| compound | case | method | remark | result |
|---|---|---|---|---|
| Zn(C2H5)Cl* on Ir(111) | - | RPBE//rev-vdW-DF2 | the same calculation in rev-vdW-DF2 missed its lab check; a bond is so stretched that an adsorbate may be little more than its pieces; some starts fell apart, so it may be short-lived | adsorption energy (negative if bound) -0.55 eV; formation energy (against Zn(s), CH4(g), HCl(g) and H2(g)) 0.59 eV |
| (CH3)3CNH2* on N/Ti-terminated TiN(100) | - | RPBE//rev-vdW-DF2 | the same calculation in rev-vdW-DF2 missed its lab check | adsorption energy (negative if bound) -0.10 eV; formation energy (against CH4(g), NH3(g) and H2(g)) 3.23 eV |
| MoBr4 on B-precovered Mo(110) (23.2 B/nm²) | surface cell area 1.12 nm² | optB88-vdW//rev-vdW-DF2 | the same calculation in rev-vdW-DF2 missed its lab check on clean surfaces | adsorption energy (negative if bound) -0.81 eV |
| cyclic C(CHCH3)CHCHCHCH adsorbed on Si-terminated CoSi2(111) | - | RPBE//rev-vdW-DF2 | the same calculation in rev-vdW-DF2 missed its lab check | adsorption energy (negative if bound) -0.23 eV; formation energy (against CH4(g) and H2(g)) 8.81 eV |
| Hf(NMe2)4/Ru(0001) | intact molecule, surface coverage 0.99 nm^-2 | RPA@PBEsol//r2SCAN+rVV10 | not checked against measurements | adsorption energy (negative if bound) -3.07 eV |
| CF2 adsorbed on bare Pt(111) | coverage 0.94 per nm², intact | rev-vdW-DF2 | the same calculation in r2SCAN+rVV10 missed its lab check | adsorption energy (negative if bound) -2.70 eV |
| N2 adsorbed on hydroxylated monoclinic HfO2(-111), with 2.3 terminal OH and 2.3 bridging OH per nm² | coverage 0.76 per nm², intact | r2SCAN+rVV10 | not checked against measurements | adsorption energy (negative if bound) -0.39 eV |
| CH3NH2 adsorbed on Si-terminated MnP-type RhSi(011) (axes b < a < c) | - | r2SCAN+rVV10//rev-vdW-DF2 | the same calculation in rev-vdW-DF2 missed its lab check | adsorption energy (negative if bound) -1.62 eV; formation energy (against CH4(g), NH3(g) and H2(g)) -0.47 eV |
| Si3H8 on Si-terminated Mo3Si(110) | - | r2SCAN+rVV10//rev-vdW-DF2 | the same calculation in rev-vdW-DF2 missed its lab check | adsorption energy (negative if bound) -2.26 eV; formation energy (against SiH4(g) and H2(g)) -2.07 eV |
| InMe2Cl adsorbed on α-cristobalite SiO2(101) with 4.9 single silanols per nm² | intact molecule, surface coverage 0.61 nm^-2 | HSE06-D3//r2SCAN+rVV10 | the same calculation in r2SCAN+rVV10 missed its lab check; counts from the monomer, though the vapour can be largely dimers | adsorption energy (negative if bound) -1.28 eV |
| HCl adsorbed on bare tetragonal SrTiO3(001), SrO-ended | coverage 0.83 per nm², intact | ωB97M-V//r2SCAN+rVV10 | not checked against measurements; the real surface's reconstruction is left out; at best metastable, as a reacted form is lower in r2SCAN+rVV10 | adsorption energy (negative if bound) -0.28 eV |
| atomic H adsorbed on GaAs(110), with one OH on each top Ga and one H on each top As | at an adsorbate coverage of 0.74 per square nanometre | r2SCAN+rVV10 | not checked against measurements; the surface is metastable, as it has a lower form; at best metastable, as a reacted form is lower in r2SCAN+rVV10; a bond of the surface opens | adsorption energy (negative if bound) -0.79 eV; adsorption energy (against half a free H2 molecule) 1.55 eV |
| TiCl4 on GaN(0001) where there are three Cl to every four outermost Ga atoms | intact molecule, surface coverage 0.95 nm^-2 | rev-vdW-DF2//r2SCAN+rVV10 | not checked against measurements; the slab has an unscreened polarization field | adsorption energy (negative if bound) -0.32 eV |
| Mo(NMe2)4 adsorbed on amorphous Si3N4 with 4.3 NH2 and 4.3 NH per nm² | intact molecule, surface coverage 0.86 nm^-2 | r2SCAN+rVV10 | not checked against measurements; partly dissociated, with a bond stretched by over 18%; one small patch, and a learned potential made the glass; the surface is metastable, as it has a lower form; a bond of the surface opens | adsorption energy (negative if bound) -1.30 eV |
| EtCOOH adsorbed on bare Rh(111) | intact molecule, surface coverage 1.01 nm^-2 | vdW-DF2 | the same calculation in r2SCAN+rVV10 missed its lab check | adsorption energy (negative if bound) -0.63 eV |
| HF adsorbed on hydroxylated monoclinic ZrO2(001), with 7.5 bridging OH per nm² | coverage 0.93 per nm², intact | ωB97M-V//r2SCAN+rVV10 | not checked against measurements; at best metastable, as a reacted form is lower in r2SCAN+rVV10 | adsorption energy (negative if bound) -0.50 eV |
| CO adsorbate on the Ni/Si-terminated NiSi(111) slab with a pre-existing Si adlayer of 13.0 atoms nm⁻² | surface cell area 1.16 nm² | optB88-vdW//rev-vdW-DF2 | the same calculation in rev-vdW-DF2 missed its lab check on clean surfaces | adsorption energy (negative if bound) -0.29 eV; change in adsorption energy from the clean surface (positive if weaker) 0.69 eV |
| SiH2Cl2 adsorbed on amorphous Al2O3 with 7.2 OH per nm² | coverage 0.90 per nm², intact | RPA+rSE@PBEsol//r2SCAN+rVV10 | not checked against measurements; one small patch, and a learned potential made the glass; the surface is metastable, as it has a lower form; a bond of the surface opens | adsorption energy (negative if bound) -1.02 eV |
| TiCl4 adsorption on chlorinated rutile-phase TiO2(110) (2.6 Cl_t and 2.6 Cl_br per nm²) | intact molecule, surface coverage 0.87 nm^-2 | RPA+rSE@PBEsol//r2SCAN+rVV10 | not checked against measurements; probably bound too strongly, as single excitations are large; depends on the slab's thickness | adsorption energy (negative if bound) -1.01 eV |
| TiF4* on Si/Ti-terminated Ti5Si3(0001) | - | r2SCAN+rVV10//rev-vdW-DF2 | the same calculation in rev-vdW-DF2 missed its lab check; run without spin, with rev-vdW-DF2's change with spin added; the program warned about an electronic state | adsorption energy (negative if bound) -2.77 eV; formation energy (against Ti(s), HF(g) and H2(g)) -8.71 eV |
| O adatom on clean InAs(110) | at an adsorbate coverage of 0.64 per square nanometre | r2SCAN+rVV10 | this method missed its lab check; a bond of the surface opens | adsorption energy (negative if bound) -4.09 eV; adsorption energy (against half a free O2 molecule) -1.26 eV |
| AlH(CH3)Br on Al-terminated Al3Ta(110) | - | optB88-vdW//rev-vdW-DF2 | the same calculation in rev-vdW-DF2 missed its lab check | adsorption energy (negative if bound) -2.02 eV; formation energy (against Al(s), HBr(g), CH4(g) and H2(g)) -2.25 eV |
| Si2H6 on H-terminated Si0.5Ge0.5(100)-(2×1), with one H per dimer atom | intact molecule, surface coverage 0.82 nm^-2 | HSE06-D3//r2SCAN+rVV10 | not checked against measurements; one random arrangement of the alloy | adsorption energy (negative if bound) -0.55 eV |
| CoCp(CO)2 adsorbed on bare Ti(0001) | intact molecule, surface coverage 0.84 nm^-2 | r2SCAN+rVV10 | this method missed its lab check; partly dissociated, with a bond stretched by over 18%; may include a change of the slab's magnetic state; the slab's magnetism is unchecked; the slab's magnetism is probably much exaggerated | adsorption energy (negative if bound) -7.72 eV |
| CH3I adsorbate on the Si termination of hexagonal MoSi2(10-11) | - | RPBE//rev-vdW-DF2 | the same calculation in rev-vdW-DF2 missed its lab check | adsorption energy (negative if bound) 0.07 eV; formation energy (against CH4(g), HI(g) and H2(g)) 0.81 eV |
| atomic O adsorbed on fluorinated wurtzite ZnO(10-10), with 11.9 F per nm² | at an adsorbate coverage of 0.75 per square nanometre | r2SCAN+rVV10 | not checked against measurements; the surface is metastable, as it has a lower form; a bond of the surface opens | adsorption energy (negative if bound) -2.10 eV; adsorption energy (against half a free O2 molecule) 0.73 eV |
| Ti(N(CH3)2)4 adsorbed on Si-terminated C54-TiSi2(111) precovered with 17.6 Ti per nm² | 1.82 nm² cell | optB88-vdW//rev-vdW-DF2 | the same calculation in rev-vdW-DF2 missed its lab check on clean surfaces; the program warned about an electronic state | adsorption energy (negative if bound) -3.40 eV |
| BF3 on θ-TaN(0001) carrying a complete NH overlayer in the lattice sites of the next N layer | intact molecule, surface coverage 1.12 nm^-2 | rev-vdW-DF2 | not checked against measurements; an idealized termination; a bond of the surface opens | adsorption energy (negative if bound) -0.74 eV |
| AlCl3 on AlN(0001) with the top Al atoms 75% NH2- and 25% NH3-covered | intact molecule, surface coverage 1.00 nm^-2 | rev-vdW-DF2//r2SCAN+rVV10 | not checked against measurements; the slab has an unscreened polarization field; counts from the monomer, though the vapour can be largely dimers | adsorption energy (negative if bound) -2.22 eV |
| SiCl2 adsorbed on Si-terminated NiSi2(111) | - | r2SCAN+rVV10//rev-vdW-DF2 | the same calculation in rev-vdW-DF2 missed its lab check | adsorption energy (negative if bound) -2.03 eV; formation energy (against HCl(g), SiH4(g) and H2(g)) -1.94 eV |
| atomic Cl adsorbed on bare hexagonal La2O3(0001) | coverage 0.83 per nm² | HSE06-D3//r2SCAN+rVV10 | not checked against measurements | adsorption energy (negative if bound) -1.79 eV; adsorption energy (against half a free Cl2 molecule) -0.48 eV |
| PH3 adsorbed on Co/Si-terminated CoSi(100) | - | optB88-vdW//rev-vdW-DF2 | the same calculation in rev-vdW-DF2 missed its lab check | adsorption energy (negative if bound) -1.63 eV |